Simulation summary

r²SCAN run on calcium palladium telluride (CaPd7Te2) (space group I4/mmm) finished: CIE 1976 lightness = 78, a* = -6, CIE 1976 b* coordinate = 5, CIELAB chroma C* = 7
r²SCAN run on Ag3Au7Sn2 intermetallic (space group P2/m) finished: 4d-projected electron count per Ag site in the occupied bands = 9.9, EF-referenced center of mass of the occupied Ag 4d partial DOS = -4.78 eV, 5d-projected electron count per Au site in the occupied bands = 9.7, EF-referenced center of mass of the occupied Au 5d partial DOS = -4.52 eV, 5s-projected electron count per Sn site in the occupied bands = 1.7, EF-referenced center of mass of the occupied Sn 5s partial DOS = -7.46 eV
r²SCAN run on SrSiF6 (space group R-3) finished: E_f = -3.8 eV atom⁻¹
r²SCAN+rVV10 run on C5H5AuClNO (space group P-1) finished: energy separation between the two highest valence bands = 0.03 eV
r²SCAN+rVV10 run on cesium indium phosphide (Cs3InP2) (space group P-1) finished: E_f = -0.5 eV atom⁻¹
r²SCAN run on ZrIr intermetallic (space group Cmcm) finished: principal EFG component Vzz at the Zr site = 4.44 ×10²¹ V/m², Zr-site field-gradient asymmetry parameter = 0.74, magnitude of e²qQ/h at the Zr site = 18.9 MHz, maximum zirconium nuclear quadrupole resonance (NQR) frequency = 5.21 MHz
r²SCAN run on aluminum germanide (Al8Ge) (space group I4/mmm) finished: volume-normalized absorption cross section of a small nanosphere in water (400–700 nm) = 2.6 μm²/μm³, volume-normalized absorption cross section of a small nanosphere in water (700–1350 nm) = 0.92 μm²/μm³
r²SCAN run on zirconium nickel nitride (Zr4NiN2) (space group Cmcm) finished: average Zr Bader charge = 1.49 e, average Ni Bader charge = -2.05 e, average N Bader charge = -1.96 e
r²SCAN run on Ni5Cu2Zn5 intermetallic (space group C2/m) finished: principal EFG component Vzz at the Cu site = 1.86 ×10²¹ V/m², Cu-site field-gradient asymmetry parameter = 0.27, magnitude of e²qQ/h at the Cu site = 9.90 MHz, maximum copper nuclear quadrupole resonance (NQR) frequency = 5.01 MHz
r²SCAN+rVV10 run on C7H8N4S (space group P21) finished: 2p-projected electron count per C site in the occupied bands = 2.6, occupied C 2p band center relative to the valence band maximum = -5.66 eV, 1s-projected electron count per H site in the occupied bands = 0.7, occupied H 1s band center relative to the valence band maximum = -6.04 eV, 2p-projected electron count per N site in the occupied bands = 3.2, occupied N 2p band center relative to the valence band maximum = -5.10 eV
r²SCAN run on cubic perovskite BaZrO3 finished: average Bader volume of Ba = 22.6 Å³, average Bader volume of Zr = 9.9 Å³, average Bader volume of O = 14.0 Å³
r²SCAN run on W2FeB2 (space group Immm) finished: ρλ along the worst axis = 18.1 ×10⁻¹⁶ Ω m²
r²SCAN run on RhPtZnGa intermetallic (space group F-43m) finished: orbital-resolved DOS at EF for Rh 4d (eV⁻¹ per Rh atom) = 1.12, orbital-resolved DOS at EF for Pt 5d (eV⁻¹ per Pt atom) = 0.48, orbital-resolved DOS at EF for Zn 3d (eV⁻¹ per Zn atom) = 0.008, orbital-resolved DOS at EF for Ga 4s (eV⁻¹ per Ga atom) = 0.035, orbital-resolved DOS at EF for Ga 4p (eV⁻¹ per Ga atom) = 0.45
r²SCAN run on Sc3Se2S (space group Immm) finished: orbital-resolved DOS at EF for Sc 3d (eV⁻¹ per Sc atom) = 0.86, orbital-resolved DOS at EF for Se 4p (eV⁻¹ per Se atom) = 0.063, orbital-resolved DOS at EF for S 3p (eV⁻¹ per S atom) = 0.036
r²SCAN run on La2Ru5Ga9 intermetallic (space group I4/mmm), 99Ru Mössbauer spectroscopy finished: average isomer shift relative to Ru metal = -0.56 mm/s
r²SCAN run on iridium tin silicide (Ir2SnSi2) (space group I4/mmm) finished: average Bader volume of Ir = 23.9 Å³, average Bader volume of Sn = 19.4 Å³, average Bader volume of Si = 7.3 Å³
r²SCAN+rVV10 run on C6H8Br2HgN2 (space group P-1) finished: average N Bader charge = -1.29 e, average H Bader charge = 0.06 e, average Hg Bader charge = 0.77 e, average C Bader charge = 0.36 e, average Br Bader charge = -0.42 e
r²SCAN run on NiPt2In4 (space group R-3m) finished: 5p-projected electron count per In site in the occupied bands = 1.9, EF-referenced center of mass of the occupied In 5p partial DOS = -3.51 eV
r²SCAN run on Ti3Mo2Au intermetallic (space group P4/mmm) finished: λ at the reflectance dip = 410 nm, dip reflectivity R_dip = 49 %
HSE06 run on BeFeGe2O6 (space group C2/c) finished: max abs(m) in Fe atomic spheres = 3.47 μB
r²SCAN+U run on cobalt hafnium fluoride (CoHfF6) (space group R-3) finished: C11 = 37.9 GPa, C12 = -21.0 GPa, C13 = 12.1 GPa, C33 = 60.3 GPa, C44 = 33.9 GPa, C14 = -17.2 GPa
r²SCAN run on hafnium nickel silicide (Hf2NiSi) (space group P2_1/m) finished: free-carrier plasma frequency = 3.51 eV, Fermi velocity vF (rms) = 3.59 ×10⁵ m/s, product of resistivity and mean free path = 15.1 ×10⁻¹⁶ Ω m², smallest principal plasma frequency = 2.77 eV, largest principal value of ωp = 4.22 eV, resistivity × MFP along the best axis = 10.9 ×10⁻¹⁶ Ω m²
r²SCAN run on NbIr6Zn5 intermetallic (space group Cmmm) finished: DOS at EF = 0.32 per eV per atom
HSE06 run on C4H10Cl2FeN2 (space group C2/c) finished: computed Eg^dir = 3.75 eV